According to rVV10, a substitutional Cu impurity at the Hg site (Cu_Hg) in monoclinic HgCN2 (mercury(II) cyanamide) (space group P2_1/c, No. 14) (1 in every 8 substituted) has a M_tot per cell of 1 μB and a largest atomic spin magnetic moment of 0.470 μB.
At the r²SCAN+rVV10 level, a substitutional Cu impurity at the Ga site (Cu_Ga) (3-fold site) in tetragonal FeGa3 (iron trigallide) (space group P4_2/mnm, No. 136) (1 in every 24 substituted) (remark: doubtful) shows a M_tot per cell of 2 μB and a largest atomic spin magnetic moment of 1.526 μB.